Computed values

* H/Si(100)-(2×1) at 1 ML coverage (one H on each dimerized Si), band of the scissor of CH2 bonded to two C (mixed with the antisymmetric deformation of CH3 bonded to O; one mode per cell) at the reacting site after the step Si-H* + Si(nPr)(OMe)3 → Si-Si(nPr)(OMe)2* + MeOH, 1.2 nm² surface cell: DFT (PBEsol) (remark: not checked against measurements; the product may have lower forms) infrared band strength per cell for out-of-plane polarisation 0.3 km/mol
* clean Mo(110), band of the bend of CH bonded to two C and two Mo (mixed with the bend of CH bonded to two C and Mo; the 4th highest in wavenumber of 5 such; 2 modes per cell) at the reacting site after the step C5H5* → C5H4* + H* (earlier: Cp is adsorbed alone), 1.1 nm² surface cell: rev-vdW-DF2 (remark: not checked against measurements; the product may have lower forms) infrared band strength per cell for out-of-plane polarisation 0.7 km/mol